clean InN (10-10), reaction SiH4(g) → SiH3* + H* (dissociative adsorption; SiH3 goes to the In atom and H to the N atom) at two top atoms that face each other across a trough (bare In and bare N), surface supercell of 1.61 nm² | r2SCAN+rVV10 | Si-In distance at the transition state (a bond that the reaction forms): 3.18 Å | H-N distance at the transition state (a bond that the reaction forms): 1.49 Å | Si-H distance at the transition state (a bond that the reaction breaks): 1.69 Å | lower bound on the transition state's imaginary frequency: 981 cm-1